Simulation summary

Calculations on Al15Ti8IrO40 [P1] with hybrid DFT (HSE06) yield a calculated band gap of 2.38 eV. With r²SCAN+U, we obtain for MoMn₃O₆ [R3̄, #148] a calculated band gap of 0.83 eV. Calculations on Ca2Y2HfCO2N2 [R3m] with DFT (r2SCAN) yield a calculated band gap of 0.08 eV. With hybrid DFT (HSE06), we obtain for Al₁₇Lu₄Gd₈Si₃O₄₅N₃ [P1, #1] a calculated band gap of 4.44 eV. Calculations on orthorhombic perovskite MgNaH₃ with DFT (r2SCAN) yield a calculated band gap of 4.14 eV. With hybrid DFT (HSE06), we obtain for AgBa₂NaTe₂F₂ [P4̄m2, #115] a calculated band gap of 2.76 eV. Calculations on Y2NiSiCl2 [P3m1] with hybrid DFT (HSE06) yield a calculated band gap of 0.00 eV. Calculations on NaYZnS₃O₁₂ [R3c, #161] with hybrid DFT (HSE06) yield a calculated band gap of 6.63 eV. Calculations on LiKSiAs₂ [Fddd, #70] with hybrid DFT (HSE06) yield a calculated band gap of 1.73 eV. With G0W0 with spin-orbit coupling, we obtain for Ga₄Zn₃CdSb₄Te₄ [Cm, #8] a calculated band gap of 1.19 eV. With DFT (r2SCAN), we obtain for Co₈Mn₃BaGe₃As₂ [P4/mmm, #123] a calculated band gap of 0.00 eV. Calculations on IrIn₁₅O₂₄ [R3̄, #148] (start: HSE06) with GW (G₀W₀@HSE06) yield a calculated band gap of 1.67 eV. With hybrid DFT (HSE06), we obtain for Ti₃YO₆ [P1̄, #2] a calculated band gap of 1.01 eV. Calculations on LaAc₃O₉ [R3c, #161] with hybrid DFT (HSE06) yield a calculated band gap of 4.11 eV. With DFT (r2SCAN), we obtain for Ti₄N₅ [P1̄, #2] a calculated band gap of 0.00 eV. With DFT (r2SCAN), we obtain for Zr2Ti3Si4 [P41212] a calculated band gap of 0.00 eV. With DD-r²SCANH with spin-orbit coupling, we obtain for LiZnSnSbO6 [R3] a calculated band gap of 5.16 eV. Calculations on CdCsAs [P4/nmm, #129] with an optimally tuned hybrid with spin-orbit coupling yield a calculated band gap of 0.79 eV. Calculations on GeSi₄Cl₂ [P3̄m1, #164] with hybrid DFT (HSE06) yield a calculated band gap of 1.17 eV. Calculations on Ag14Sb12O37 [R3] with DFT (r2SCAN) yield a calculated band gap of 0.24 eV. Calculations on W₃Mg₃La₄O₁₈ [C2/m, #12] with hybrid DFT (HSE06) yield a calculated band gap of 4.30 eV. Calculations on Nb₂Sr₂O₇ [P2₁, #4] with hybrid DFT (HSE06) yield a calculated band gap of 4.30 eV. In experiments on Nb2Sr2O7 (phase not stated), the band gap is 3.9 eV (indirect, with tail to 3.4 eV, photoelectrolysis quantum efficiency). With r²SCAN+D4, we obtain for SbN [P2₁3, #198] a calculated band gap of 2.19 eV. With vdW-DF-cx, we obtain for LaBi3S8 [Cm] a calculated band gap of 1.00 eV.